DFT results

| Crystal | Case | Functional | Remark | Length of the reacting Ru–N bond in the transition-state structure [angstrom] | Length of the reacting Ru–C bond in the transition-state structure [angstrom] |
|---|---|---|---|---|---|
| bare TiN(100) | reaction [C2H6N]* + Ru(tmm)(CO)3 → [C2H6N]Ru(tmm)(CO)2* + CO (Ru(tmm)(CO)3 = tricarbonyl(trimethylenemethane)ruthenium) at a full inhibitor layer of bis(dimethylamino)dimethylsilane (bound by SiMe2(NMe2)2 → SiC4H12N* + C2H6N*; 1.1 per nm²), 1.78 nm² cell | r2SCAN+rVV10 | its electronic state is in doubt | 4.86 | 3.24 |
| hydroxylated monoclinic ZrO<sub>2</sub>(-111) with 4.5 bridging OH nm⁻² | reaction [C6H6N]* + Ru(tmm)(CO)3 → [C6H6N]Ru(tmm)(CO)2* + CO (Ru(tmm)(CO)3 = tricarbonyl(trimethylenemethane)ruthenium) at a full inhibitor layer of aniline (bound by aniline + OH* → C6H6N* + H2O; 2.3 per nm²), slab cell with a surface area of 1.33 nm² | r2SCAN+rVV10 | an unconfirmed saddle | 3.09 | 2.82 |
| amorphous Si3N4 with 4.3 NH2 and 4.3 NH per nm² | reaction Ru(tmm)(CO)3 → Ru(tmm)(CO)2* + CO (Ru(tmm)(CO)3 = tricarbonyl(trimethylenemethane)ruthenium) at a full inhibitor layer of butyltrihydroxysilane (bound by Si(nBu)(OH)3 + NH2* → SiC4H11O3* + NH3; 3.4 per nm²), less one molecule per cell,, 1.16 nm² cell | r2SCAN+rVV10 | one patch of a glass that a learned potential made; the reference layer relaxed to a lower form; the slab has a lower form | 2.93 | 2.81 |
| a-HfO<sub>2</sub> with an OH site density of 6.7 sites/nm² | reaction [C4H12NSi]* + Ru(tmm)(CO)3 → [C4H12NSi]Ru(tmm)(CO)2* + CO (Ru(tmm)(CO)3 = tricarbonyl(trimethylenemethane)ruthenium) at a full inhibitor layer of bis(dimethylamino)dimethylsilane (bound by SiMe2(NMe2)2 + H* → SiC4H12N* + C2H7N; 1.7 per nm²), less one molecule per cell,, slab cell with a surface area of 1.19 nm² | r2SCAN+rVV10 | an unconfirmed saddle; one patch of a glass that a learned potential made | 2.88 | 2.67 |
| amorphous SiO<sub>2</sub> after drying, with exposed, strained Si and a free OH coverage of 1.4 per nm² | reaction [C6H6N]* + Ru(tmm)(CO)3 → [C6H6N]Ru(tmm)(CO)2* + CO (Ru(tmm)(CO)3 = tricarbonyl(trimethylenemethane)ruthenium) at a full inhibitor layer of aniline (bound by aniline → C6H6N* + H*; 1.4 per nm²), slab cell with a surface area of 1.45 nm² | r2SCAN+rVV10 | an unconfirmed saddle; one patch of a glass that a learned potential made; the slab has a lower form | 2.94 | 2.80 |
| bare Ru(0001) | reaction [C5H7N2]* + Ru(tmm)(CO)3 → [C5H7N2]Ru(tmm)(CO)2* + CO (Ru(tmm)(CO)3 = tricarbonyl(trimethylenemethane)ruthenium) at a full inhibitor layer of 1,3-dimethylimidazol-2-ylidene (bound by IMe → C5H7N2* + ½ H2; 3.8 per nm²), less one molecule per cell,, 1.57 nm² cell | r2SCAN+rVV10 | - | 2.84 | 2.33 |
| a-Ta<sub>2</sub>O<sub>5</sub> with an OH site density of 4.7 sites/nm² | reaction [C4H12NSi]* + Ru(tmm)(CO)3 → [C4H12NSi]Ru(tmm)(CO)2* + CO (Ru(tmm)(CO)3 = tricarbonyl(trimethylenemethane)ruthenium) at a full inhibitor layer of bis(dimethylamino)dimethylsilane (bound by SiMe2(NMe2)2 + H* → SiC4H12N* + C2H7N; 3.1 per nm²), slab cell with a surface area of 1.27 nm² | r2SCAN+rVV10 | an unconfirmed saddle; one patch of a glass that a learned potential made; the slab has a lower form | 2.93 | 2.77 |
| a-TiO<sub>2</sub> with an OH site density of 4.1 sites/nm² | reaction [C4H12NSi]* + Ru(tmm)(CO)3 → [C4H12NSi]Ru(tmm)(CO)2* + CO (Ru(tmm)(CO)3 = tricarbonyl(trimethylenemethane)ruthenium) at a full inhibitor layer of bis(dimethylamino)dimethylsilane (bound by SiMe2(NMe2)2 + H* → SiC4H12N* + C2H7N; 2.0 per nm²), less one molecule per cell,, slab cell with a surface area of 1.46 nm² | r2SCAN+rVV10 | an unconfirmed saddle; one patch of a glass that a learned potential made | 3.28 | 3.10 |